Simulation summary

Calculations on BiFeO$_{3}$ (BFO) [C2/c] with r²SCAN+U yield a phonon cutoff frequency of 646 1/cm, a mean vibrational frequency of 297 1/cm, a Debye temperature Θ$_{D}$ based on the mean phonon frequency ⟨ω⟩ of 570 K, a widest phononic band gap of 0 1/cm, an E$_{ZPE}$ of 55.3 meV/atom and a specific heat capacity at constant volume c$_{V}$ (T = 298 K) of 0.327 J g⁻¹ K⁻¹. With r²SCAN+U, we obtain for MnInCr2O6 [P1] a specific heat capacity at constant volume c$_{V}$ (T = 298 K) of 0.503 J g⁻¹ K⁻¹. Calculations on CoMn$_{4}$O$_{8}$ [C2/m] (calculated at 300 K) with r²SCAN+U yield a phonon frequency below which 50% of the heat is carried for a grain size of 100 nm of 123 1/cm and a phonon frequency below which 90% of the heat is carried for a grain size of 100 nm of 334 1/cm. With r²SCAN, we obtain for chalcocyanite (copper(II) sulfate) a per-axis rms displacement of Cu atoms from equilibrium at 0 K of 0.045 Å, a per-axis rms displacement of S atoms from equilibrium at 0 K of 0.040 Å and a per-axis rms displacement of O atoms from equilibrium at 0 K of 0.060 Å.